Computed values

AgP2VS6, point defect Zn_P in a sheet, sublattice concentration 1/4
functional: r2SCAN+D3(BJ)-ATM
remark: not the ground state; doubtful
conduction band minimum below the vacuum level: 5.8 eV

trigonal CdCo2F6 in P-31m, (11-20) facet, t_film = 10.3 Å
functional: PBEsol
conduction band minimum below the vacuum level: 5.2 eV

tetragonal CdSn4Te5 in I4, (1 1 0) facet, t_film = 13.9 Å
functional: r2SCAN+SOC
conduction band minimum below the vacuum level: 4.2 eV

monoclinic Rb4Au2O in C2/m, (0 1 0) facet, t_film = 6.5 Å
functional: r2SCAN+D3(BJ)
conduction band minimum below the vacuum level: 1.6 eV

monoclinic Al6P5Sb in C2, (1 0 0) facet, t_film = 17.7 Å
functional: BEEF-vdW
conduction band minimum below the vacuum level: 4.6 eV

monoclinic SnGeSe4 in C2/c, 2D sheet, 1L
functional: LDA
conduction band minimum below the vacuum level: 5.7 eV

trigonal NaRhS2 in P-3m1, (11-20) facet, t_film = 10.8 Å
functional: r2SCAN
conduction band minimum below the vacuum level: 4.3 eV

monoclinic Sc6PtSe5 in C2/m, (0 1 0) facet, t_film = 5.7 Å
functional: PBEsol
conduction band minimum below the vacuum level: 3.2 eV

monoclinic Y4N2Te3 in C2/m, (0 1 0) facet, t_film = 4.0 Å
functional: HSEsol
conduction band minimum below the vacuum level: 3.2 eV

monoclinic HgC4N2H4Br2 in C2/m, (1 0 0) facet, t_film = 6.0 Å
functional: LDA
conduction band minimum below the vacuum level: 4.2 eV

monoclinic Ca5As4P4 in C2/m, (0 1 0) facet, t_film = 12.1 Å
functional: HISS
conduction band minimum below the vacuum level: 2.0 eV

RaTe, slab model of the (110) surface, ca. 13 Å thick, outermost radium exchanged for barium
functional: PBEsol
conduction band minimum below the vacuum level: 2.7 eV

trigonal Cu2FeAlO4 in P-3m1, (11-20) facet, t_film = 5.6 Å
functional: PBEsol
remark: doubtful
conduction band minimum below the vacuum level: 4.5 eV

LuSbI6 in C2, sheet, 3 layers
functional: HISS
conduction band minimum below the vacuum level: 3.4 eV

cubic LiCl in F-43m, (1 1 0) facet, t_film = 3.8 Å
functional: LAK
conduction band minimum below the vacuum level: 1.6 eV

CaPb4S5 in Immm, (010) surface, 8.8 Å film
functional: PBEsol
conduction band minimum below the vacuum level: 3.3 eV

SbSeCl in P21/m, sheet, 2 layers
functional: PBEsol+D3(BJ)
conduction band minimum below the vacuum level: 5.1 eV

Ba2AuSb, slab model of the (110) surface, ~12 Å thick, indexed on the ordered crystal's axes, outermost Sb replaced by Bi
functional: HSE06
conduction band minimum below the vacuum level: 2.4 eV

monoclinic Ta2SnO6 in C2/m, (1 1 0) facet, t_film = 3.5 Å
functional: r2SCAN
remark: doubtful: the cell's symmetry or starting geometry may have kept it from a lower structure
conduction band minimum below the vacuum level: 3.9 eV

trigonal Zr3S5Te in P31m, 2D sheet, layer count 2
functional: r2SCAN+D3(BJ)
conduction band minimum below the vacuum level: 5.1 eV

hexagonal BaAgP in P63/mmc, (11-20) facet, t_film = 11.1 Å
functional: PBEsol
conduction band minimum below the vacuum level: 3.1 eV

Ge3N4, slab model of the (0001) surface, ca. 8 Å thick, outermost nitrogen exchanged for arsenic
functional: HSE06
conduction band minimum below the vacuum level: 4.3 eV

cubic Mg8SiSn3 in Pm-3m, (1 1 1) facet, t_film = 7.7 Å
functional: HISS
conduction band minimum below the vacuum level: 2.7 eV

MgCd4O5, (001) film, about 9 Å thick
functional: LDA
conduction band minimum below the vacuum level: 5.1 eV